First-principles data

[r2SCAN+D3(BJ)] Cd1 P2 Si1 in #122, uniaxially strained by +0.5% along [100]: elastic strain energy = 0.136 meV/atom, uniaxial normal stress (compression negative) = 0.417 GPa
[PBEsol] ordered In0.5Ga0.5As0.75Sb0.25 in #156, under biaxial strain of -0.5% in the (0001) plane: elastic strain energy = 0.494 meV/atom, average of the two in-plane principal stresses (tension taken as positive) = -0.596 GPa